corundum (aluminum oxide), Ga(Al)-Mg(Al), charge 0, spin 1/2, about C1 symmetry, nucleus: Al with 6 O at 1.83 to 2.01 Å, 1.84 Å from the atom with the most spin | PBEsol on HSE06 geometries | aluminum-27 nuclear quadrupole coupling eQV_zz/h: 3.42 MHz | net spin within the atom's Voronoi cell: -0.004 electrons
wurtzite AlN [P63mc], Co on Al's site, charge 0, spin 2, about Cs symmetry, nucleus: Al with 4 N at 1.88 to 1.90 Å, 3.13 Å from the atom with the most spin, mean of 2 alike | PBEsol on HSE06 geometries (remark: not a gapped ground state in this method) | aluminum-27 nuclear quadrupole coupling eQV_zz/h: 1.38 MHz | net spin within the atom's Voronoi cell: 0.013 electrons